First-principles data

| crystal | space group | system | functional | remark | result |
|---|---|---|---|---|---|
| BaTiN2 | P4/nmm | - | PBEsol | doubtful | static k value 36.3 |
| Ca2Mg4TeS5 | C2/m | - | r2SCAN | - | calculated E_g 2.15 eV |
| Nb1 Ta1 Zn2 | P4/mmm | - | LDA | doubtful | average Fermi velocity 5.645 10⁵ m/s |
| Cr1 F5 Li2 O1 | Cm | using the Li₂MoOF₅ cell parameters | PET-OMat-S (machine-learned potential) | - | lowest zone-centre optic mode frequency (negative when imaginary) 128.6 cm^-1 |
| Al3 Pt1 Ti1 W1 | Amm2 | ε_[010] = -3%, uniaxial | r²SCAN+SOC | - | volume 14.9 Å³ per atom |
| NiCu3 | Cmmm | - | RPA@r²SCAN | - | formation energy per atom 0.00 eV per atom |
| As6 Bi1 P1 Ru4 | Cm | - | r2SCAN | - | volume 17.4 Å³ per atom |
| Ga1 Hf4 Pb1 | I422 | - | r²SCAN+SOC | - | volume 21.2 Å³ per atom |
| Ga1 O8 V2 Y1 | I4̄ | - | r²SCAN+D3(BJ)-ATM | - | volume 10.7 Å³ per atom |
| orthorhombic MgSiN₂ | Pna2₁ | ε_[100] = +2.4%, uniaxial | HSE06+BSE | - | RI at 589 nm (incl. excitons) 2.149 |
| Sn5SiGe2 | Cm | - | HSE06 | - | volume 29.8 Å³ per atom |
| In1 Nb1 O4 | C2/m | using the GaNbO₄ cell parameters | r2SCAN | - | avg. NN distance r_NN 1.881 angstrom; mean distance between the indium site and the 6 closest atoms 2.072 angstrom |
| F1 H1 O1 Th1 | R3̄m | - | r²SCAN+D4 | - | effective mass of electrons 6.12 m0 |
| Ca1 In1 P1 | P3m1 | - | PBEsol | - | hole effective mass m_h* harmonically averaged over directions 0.264 m0; modulus of rigidity (Hill average) 27.88 GPa; isotropic Young's modulus in the Voigt–Reuss–Hill (VRH) scheme 69.40 GPa; elastic tensor component C11 95.60 GPa; elastic tensor component C12 27.75 GPa |
| Bi2 Cs1 In5 | P3m1 | using the CsNa₅Bi₂ cell parameters | PET-MAD-S 1.6 (machine-learned potential) | without LO-TO splitting | highest-frequency Γ mode without LO–TO splitting 131 cm^-1 |
| SrSbO2Cl | Cmcm | - | r2SCAN | - | static k value 11.3 |